## NpYSb₂ (P4/mmm), (1 1 0) face, 6.1 Å film
PET-OMat-S (machine-learned potential) results
E_surf: 0.6 J m⁻²

## Zr₂La₂O₇ (Fd3̄m), titanium substituting for lanthanum, 1 in 8
r²SCAN results
substitution energy: 3.0 eV

## GaNiPt₂ (P4/mmm)
PBEsol results
DOS within ~0.4 eV of EF: 0.827 states/eV per atom

## WNiO₄ (P2/c), arsenic substituting for tungsten, 25% As
r2SCAN+rVV10 results
remark: not the ground state
total spin magnetic moment of the cell: 7.005 μ_B
maximum local spin moment: 1.630 μ_B

## RuIr7 (Fm-3m), Pt substituting for Ir (next to 12 Ir), 1 in 28
r2SCAN+rVV10 results
substitution energy: 0.2 eV

## ZrSc₂YSb₂ (I4mm), (1 0 0) face, 4.2 Å film
HSE06 results
calculated electronic band gap: 0.0 eV

## KLiMgO2 (C2/m), (100) surface, 9.3 Å film
HSE06 results
mean NN distance: 2.071 Å
distance between the top and bottom atomic planes of the slab: 8.221 Å
shortest interatomic distance: 1.820 Å

## ordered In₀.₈₇₅Al₀.₁₂₅P₀.₅As₀.₅ (Cmm2), neutral phosphorus vacancy (next to 4 In), 32-atom cell
HSE06 results
remark: doubtful: a missing or small moment may come from starting with too little spin, or none
calculated largest spacing between adjacent energy levels near the Fermi level: 0.514 eV
calculated energy of the lowest unoccupied state relative to the highest occupied state: 0.000 eV
total spin magnetic moment of the cell: 0.000 μ_B
maximum local spin moment: 0.000 μ_B

## Bi5Se8 (F-43m), P substituting for Se (4-fold site), 12.5% P
WC results
DOS within ~0.4 eV of EF: 0.500 states/eV per atom

## Sn₂Ag₃NiPd₂ (Pm), lithium substituting for palladium (site 2 of 2), 1 in 8
PBEsol results
DOS within ~0.4 eV of EF: 0.458 states/eV per atom

## Pt₂Rh₇ (P3̄1m), (0001) face, 13.2 Å film
r²SCAN results
vacuum work function: 5.2 eV

## KTe3O6F (R-3), Ba substituting for K, 1 in 4
r2SCAN+D4+SOC results
substitution energy: -1.0 eV